Simulation summary

crystal	case	functional	remark	result
AlN(0001) with NH3 adsorbed on a quarter of the first-layer Al atoms and NH2 on all the others	Cl atom (bonded to Al; accepting an H bond from N; one of 3 alike) of intact adsorbed AlCl3, surface coverage 1.00 nm⁻²	HSE06 ΔSCF on r2SCAN+rVV10 geometries	its lab check passed, but had no case like this; the slab has an unscreened polarization field; the slab's own field lowers the top's lines by roughly 0.55 eV against the substrate's	Cl 2p3/2 core-level binding energy (CLBE, from the surface's pre-adsorption vacuum level, aligned to one measured peak) 201.29 eV
OH-terminated α-cristobalite SiO2(101) bearing 4.9 single Si–OH groups per square nanometer	Cl atom (bonded to Ga; accepting an H bond from O; one of 3 alike) of intact adsorbed GaCl3, surface coverage 0.61 nm⁻²	HSE06 ΔSCF on r2SCAN+rVV10 geometries	its lab check passed, but had no case like this	Cl 2p3/2 core-level binding energy (CLBE, from the surface's pre-adsorption vacuum level, aligned to one measured peak) 205.05 eV
Ru(0001), with a quarter layer of O in hcp hollows (2×2)	Cl atom (in Cl3OW; bonded to W, and to Ru of the surface; one of 2 alike) of reacted WOCl4 (split into Cl3OW (on O and Ru) and Cl (on Ru)), coverage 0.99 per nm²	r2SCAN ΔSCF on r2SCAN+rVV10 geometries	its lab check passed, but had no case like this; other products may be lower	Cl 2p3/2 core-electron binding energy (CEBE) from E_F on a scale anchored to one measured line 198.52 eV
bare (111)-oriented iridium surface	Cl atom (in Cl3Hf; bonded to Hf; one of 2 alike) of the adsorbed product of the step HfCl4 → HfCl3* + Cl*, surface coverage 0.98 nm⁻²	RPBE ΔSCF on r2SCAN+rVV10 geometries	its lab check passed, but had no case like this; the product may have lower forms	Cl 2p3/2 core-electron binding energy (CEBE) from E_F on a scale anchored to one measured line 198.22 eV
bare (100)-oriented copper surface	Cl atom (in ClMoO2; bonded to Mo) of reacted MoO2Cl2 (split into ClMoO2 (on Cu) and Cl (on Cu)), surface coverage 0.99 nm⁻²	RPBE ΔSCF on r2SCAN+rVV10 geometries	its lab check passed, but had no case like this; other products may be lower	Cl 2p3/2 core-electron binding energy (CEBE) from E_F on a scale anchored to one measured line 198.65 eV
dimerized Si(100) (2×1) fully covered by OH/H pairs, one per dimer, with the OH groups in line along one side of the row	Cl atom (in Cl2Hf; bonded to Hf; one of 2 alike) of the adsorbed product of the step O-H* + O-HfCl3* → (O)2HfCl2* + HCl (earlier: HfCl4 binds at O-H and loses Cl as HCl), surface coverage 0.85 nm⁻²	r2SCAN ΔSCF on r2SCAN+rVV10 geometries	its lab check passed, but had no case like this; the product may have lower forms	Cl 2p3/2 core-level binding energy (CLBE, from the surface's pre-adsorption vacuum level, aligned to one measured peak) 204.02 eV
bare (110)-oriented molybdenum surface	Cl atom (bonded to Ti, and to Mo of the surface; one of 2 alike) of intact adsorbed TiCl4, surface coverage 0.89 nm⁻²	PBEsol ΔSCF on r2SCAN+rVV10 geometries	its lab check passed, but had no case like this; partly dissociated, with a bond stretched by over 18%; at best metastable, as a reacted form is lower	Cl 2p3/2 core-electron binding energy (CEBE) from E_F on a scale anchored to one measured line 198.94 eV
bare m-HfO2(-111) surface	Cl atom (bonded to Mo, and to Hf of the surface; one of 2 alike) of intact adsorbed MoO2Cl2, surface coverage 0.76 nm⁻²	HSE06 ΔSCF on r2SCAN+rVV10 geometries	its lab check passed, but had no case like this	Cl 2p3/2 core-level binding energy (CLBE, from the surface's pre-adsorption vacuum level, aligned to one measured peak) 203.95 eV
bare NiSi(010), in the setting Pnma, whose b is the shortest axis	Cl atom (bonded to Si, and to Ni of the surface; one of 2 alike) of intact adsorbed SiCl4, coverage 0.89 per nm²	PBEsol ΔSCF on r2SCAN+rVV10 geometries	its lab check passed, but had no case like this; the thin slab distorts; the surface is metastable, as it has a lower form; at best metastable, as a reacted form is lower	Cl 2p3/2 core-electron binding energy (CEBE) from E_F on a scale anchored to one measured line 198.50 eV
amorphous Al2O3 with 7.2 OH per nm²	Cl atom (bonded to Al of the surface) of reacted HCl (split into Cl (on Al) and H (on O)), coverage 0.90 per nm²	r2SCAN ΔSCF on r2SCAN+rVV10 geometries	its lab check passed, but had no case like this; one small patch, and a learned potential made the glass; the surface is metastable, as it has a lower form; other products may be lower	Cl 2p3/2 core-level binding energy (CLBE, from the surface's pre-adsorption vacuum level, aligned to one measured peak) 204.10 eV
bare, unpassivated (100) TiN	Cl atom (in Cl2HSi; bonded to Si, and to Ti of the surface; one of 2 alike) of reacted SiHCl3 (split into Cl2HSi (on Ti) and Cl (on Ti)), surface coverage 0.86 nm⁻²	r2SCAN ΔSCF on r2SCAN+rVV10 geometries	its lab check passed, but had no case like this; other products may be lower	Cl 2p3/2 core-electron binding energy (CEBE) from E_F on a scale anchored to one measured line 199.85 eV
bare, unpassivated (110) RuAl	Cl atom (in Cl3W; bonded to W; one of 2 alike) of reacted WCl5 (split into Cl3W (on Al and Ru) and 2 × Cl (on Al and Ru)), surface coverage 1.00 nm⁻²	r2SCAN ΔSCF on r2SCAN+rVV10 geometries	its lab check passed, but had no case like this; other products may be lower	Cl 2p3/2 core-electron binding energy (CEBE) from E_F on a scale anchored to one measured line 198.74 eV
bare (0001)-oriented β-Si3N4 surface	Cl atom (bonded to Zr) of intact adsorbed ZrCl4, surface coverage 0.67 nm⁻²	PBEsol ΔSCF on r2SCAN+rVV10 geometries	its lab check passed, but had no case like this; the surface is metastable, as it has a lower form	Cl 2p3/2 core-level binding energy (CLBE, from the surface's pre-adsorption vacuum level, aligned to one measured peak) 203.83 eV
bare (110)-oriented tungsten surface	Cl atom (in Cl2Ti; bonded to Ti, and to W of the surface; one of 2 alike) of reacted TiCl4 (split into Cl2Ti (on W) and 2 × Cl (on W)), surface coverage 0.88 nm⁻²	PBEsol ΔSCF on r2SCAN+rVV10 geometries	its lab check passed, but had no case like this; other products may be lower	Cl 2p3/2 core-electron binding energy (CEBE) from E_F on a scale anchored to one measured line 199.02 eV
bare (111)-oriented rhodium surface	Cl atom (bonded to 3 Rh of the surface) of reacted SiMe3Cl (split into C2H6Si (on Rh), CH3 (on Rh) and Cl (on Rh)), surface coverage 1.01 nm⁻²	r2SCAN ΔSCF on r2SCAN+rVV10 geometries	its lab check passed, but had no case like this; other products may be lower	Cl 2p3/2 core-electron binding energy (CEBE) from E_F on a scale anchored to one measured line 198.57 eV
amorphous InGaZnO4 with 6.9 OH per nm²	Cl atom (in ClMoO2; bonded to Mo) of reacted MoO2Cl2 (split into ClMoO2 (on O) and Cl (on Ga)), coverage 0.86 per nm²	r2SCAN ΔSCF on r2SCAN+rVV10 geometries	its lab check passed, but had no case like this; one small patch, and a learned potential made the glass; the surface is metastable, as it has a lower form; other products may be lower	Cl 2p3/2 core-level binding energy (CLBE, from the surface's pre-adsorption vacuum level, aligned to one measured peak) 204.48 eV
bare, unpassivated (100) MgO	Cl atom (bonded to Al, and to Mg of the surface) of intact adsorbed AlMe2Cl, surface coverage 0.71 nm⁻²	PBEsol ΔSCF on r2SCAN+rVV10 geometries	its lab check passed, but had no case like this	Cl 2p3/2 core-level binding energy (CLBE, from the surface's pre-adsorption vacuum level, aligned to one measured peak) 203.36 eV
hydroxylated monoclinic ZrO2(-111), with 4.5 bridging OH per nm²	Cl atom (bonded to Zr of the surface; accepting an H bond from O) of reacted Si(nPr)Cl3 (split into C3H7Cl2Si (on O and Zr) and Cl (on Zr)), coverage 0.75 per nm²	r2SCAN ΔSCF on r2SCAN+rVV10 geometries	its lab check passed, but had no case like this; other products may be lower	Cl 2p3/2 core-level binding energy (CLBE, from the surface's pre-adsorption vacuum level, aligned to one measured peak) 202.31 eV